compound	space group	functional	result
Na3Bi2NpS6	C2/m	r2SCAN	sizes of spin moments (with spin-orbit coupling, Np) 3.50 μB
Ba3Rh2Sn4	C2/m, No. 12	r2SCAN	plasma frequency 2.33 eV; rms Fermi velocity 3.36 ×10⁵ m/s; resistivity times mean free path 33.3 ×10⁻¹⁶ Ω m²; lowest plasma frequency 1.77 eV; highest plasma frequency 2.61 eV; resistivity times mean free path along best axis 27.0 ×10⁻¹⁶ Ω m²
alpha-LiAlH4	-	r2SCAN	r2SCAN gap without the coupling 5.14 eV
LaNiRhIn2	P4/nmm, No. 129	r2SCAN	calculated band gap 0.00 eV
Zr3Ru	Immm, No. 71	r2SCAN	mean Bader charge (Zr) 0.72 e; mean Bader charge (Ru) -2.15 e
Sc6NiSb2	P-62m, No. 189	r2SCAN	colour CIELAB (L*) 70; colour CIELAB (a*) -1; colour CIELAB (b*) -1; colour CIELAB (C*) 1
CaMoON2	P1, No. 1	HSE06	calculated band gap 1.88 eV
LiYMo2O8	P-1, No. 2	r2SCAN	hole mass (at 6° from a) 3.2 m_e; hole mass (at 5° from c) 8.1 m_e; hole mass (at 6° from the normal to the ac plane) 18 m_e